First-principles data

1. AlP (F-43m) with Si replacing 1.56% of the P atoms (3.8×10²⁰ cm⁻³), neutral dopant in a -43m configuration, repeated periodically, cell clamped at the dopant-free r2SCAN lattice, SO coupling ignored: r²SCAN (remark: not checked against measurements; another form is close in energy, and other methods may prefer it; its carriers are neither clearly free nor bound; the valence band edge is ill-defined) calculated mean in-gap impurity-band position ⟨EIB⟩ − E_VBM (minority spin) 0.25 eV, calculated minority-spin in-gap impurity band minimum (energy above the VBM) 0.14 eV, calculated top of the minority-spin in-gap impurity band relative to the VBM 0.34 eV, filling fraction of the minority-spin dopant-induced band in the bandgap 52 %, Si character of the minority-spin in-gap impurity band 21 %, fraction of the minority-spin in-gap impurity band localized on the nearest neighbors of Si 15 %
2. polar orthorhombic (Pca21) HfO2 with La on 6.25% of the cation sites and Nb on 6.25% of the cation sites, clamped to the polar phase's (001) plane at 0% biaxial strain, in its own lowest orientation, one quasi-random Hf28La2Nb2O64 cell: r2SCAN+rVV10 La effective coordination number 6.8, mean interatomic distance from La to its bonded neighbors 2.368 angstrom, Hf effective coordination number 6.7, mean interatomic distance from Hf to its bonded neighbors 2.133 angstrom, Nb effective coordination number 6.4, mean interatomic distance from Nb to its bonded neighbors 2.043 angstrom